Simulation summary

At the rev-vdW-DF2 level, TiCpCl2 adsorbed on Si/Ti-terminated C54-TiSi2(131) (axes a < b < c) shows a shortest bond from adsorbate Ti to surface Si of 2.62 Å, a shortest bond from adsorbate Ti to surface Ti of 3.30 Å, a shortest bond from adsorbate Cl to surface Ti of 2.36 Å, a longest Ti-C bond length within the adsorbate of 2.40 Å, a longest C-C bond length within the adsorbate of 1.43 Å and a longest Ti-Cl bond length within the adsorbate of 2.46 Å.